First-principles data

crystal; case; method; remark; ΔG_ads (harmonic approximation, 200 °C, 10 Pa) [eV]; ΔG_ads (harmonic approximation, 300 °C, 10 Pa) [eV]; ΔG_ads (harmonic approximation, 400 °C, 10 Pa) [eV]
Al(hfac)(CH3)2 adsorbed on Rh(111); hfac: hexafluoroacetylacetonate; r2SCAN+rVV10//rev-vdW-DF2; "the same calculation in rev-vdW-DF2 missed its lab check on binding energies; a bond is so stretched that an adsorbate may be little more than its pieces; some starts fell apart, so it may be short-lived; the slab's lower magnetic state isn't used"; -1.83; -1.49; -1.15
cyclo[C(CH2CH3)CH2CH2CHCHCH] adsorbed on Ru(0001); -; rev-vdW-DF2; this method missed its lab check on binding energies; -1.17; -0.87; -0.58
CH3CH(CH3)CH3* on the Mo/N-terminated β-Mo2N(001) surface; -; r2SCAN+rVV10//rev-vdW-DF2; the same calculation in rev-vdW-DF2 missed its lab check on binding energies; 0.44; 0.67; 0.89
SiBr3CH3 on Si-terminated hexagonal MoSi2(10-11); -; rev-vdW-DF2; this method missed its lab check on binding energies; 0.74; 1.00; 1.25
HN(CH3)2* on Al/Rh-terminated RhAl(110); -; rev-vdW-DF2; this method missed its lab check on binding energies; 0.18; 0.43; 0.67
Al(CH3CH(CH3)O)(N(CH3)2)2 adsorbed on Al-terminated Al3Ti(110); -; rev-vdW-DF2; this method missed its lab check on binding energies; -1.27; -0.91; -0.56
HMe-amd adsorbed on Al/Co-terminated CoAl(110); HMe-amd: N,N'-dimethylacetamidine; optB88-vdW//rev-vdW-DF2; the same calculation in rev-vdW-DF2 missed its lab check on binding energies; -0.21; 0.12; 0.44
Sc(acac)3 adsorbed on Al/Sc-terminated Al3Sc(111); acac: acetylacetonate; rev-vdW-DF2; this method missed its lab check on binding energies; -1.17; -0.79; -0.42
HiPr-amd adsorbed on Co/Si-terminated CoSi(100); HiPr-amd: N,N'-diisopropylacetamidine; r2SCAN+rVV10//rev-vdW-DF2; "the same calculation in rev-vdW-DF2 missed its lab check on binding energies; the slab's lower magnetic state isn't used"; -0.67; -0.33; 0.00
C2H2 on Si-terminated Mo3Si(110); -; rev-vdW-DF2; this method missed its lab check on binding energies; -1.05; -0.79; -0.53
AlH3 on Al-terminated Al3Ta(110); -; rev-vdW-DF2; this method missed its lab check on binding energies; -0.89; -0.64; -0.39
SiF4* on Co/Si-terminated CoSi2(110); -; rev-vdW-DF2; this method missed its lab check on binding energies; 0.85; 1.06; 1.27
SiH4(ads) on Co(0001); -; optB88-vdW//rev-vdW-DF2; "the same calculation in rev-vdW-DF2 missed its lab check on binding energies; some starts fell apart, so it may be short-lived"; -0.68; -0.46; -0.25
C2H4 adsorbed on Si-terminated Mo5Si3(110); -; RPBE//rev-vdW-DF2; the same calculation in rev-vdW-DF2 missed its lab check on binding energies; 0.33; 0.58; 0.82
RuCl3 adsorbed on Al-terminated RuAl(100); -; RPBE//rev-vdW-DF2; "the same calculation in rev-vdW-DF2 missed its lab check on binding energies; a bond is so stretched that an adsorbate may be little more than its pieces; some starts fell apart, so it may be short-lived"; -3.30; -3.01; -2.73
NH3* on Al/Ir-terminated IrAl(110); -; r2SCAN+rVV10//rev-vdW-DF2; the same calculation in rev-vdW-DF2 missed its lab check on binding energies; 0.04; 0.26; 0.48
HfCl3* on Hf/N-terminated HfN(100); -; optB88-vdW//rev-vdW-DF2; the same calculation in rev-vdW-DF2 missed its lab check on binding energies; -2.72; -2.43; -2.14
H2 on (131)-oriented C54 TiSi2 with a mixed Si/Ti terminating layer (crystal axes chosen so that a < b < c); -; optB88-vdW//rev-vdW-DF2; the same calculation in rev-vdW-DF2 missed its lab check on binding energies; 0.53; 0.71; 0.89
BH2OH adsorbed on Mo(321); -; r2SCAN+rVV10//rev-vdW-DF2; the same calculation in rev-vdW-DF2 missed its lab check on binding energies; -1.10; -0.83; -0.57
WOI2 adsorbed on W(110); -; rev-vdW-DF2; "this method missed its lab check on binding energies; some starts fell apart, so it may be short-lived"; -4.64; -4.34; -4.04
CH3NC(CH3)NCO(ads) on Cu(111); -; optB88-vdW//rev-vdW-DF2; the same calculation in rev-vdW-DF2 missed its lab check on binding energies; 0.14; 0.43; 0.72
Si3H8 on Si-terminated NbSi2(10-12); -; r2SCAN+rVV10//rev-vdW-DF2; "the same calculation in rev-vdW-DF2 missed its lab check on binding energies; some starts fell apart, so it may be short-lived"; -0.19; 0.12; 0.42
AlH2(iPr-amd) adsorbed on Al-terminated θ-CuAl2(001); iPr-amd: N,N'-diisopropylacetamidinate; optB88-vdW//rev-vdW-DF2; the same calculation in rev-vdW-DF2 missed its lab check on binding energies; -0.20; 0.16; 0.52
CH2NH adsorbed on Si-terminated MnP-type RhSi(011) (axes b < a < c); -; r2SCAN+rVV10//rev-vdW-DF2; the same calculation in rev-vdW-DF2 missed its lab check on binding energies; -0.32; -0.05; 0.23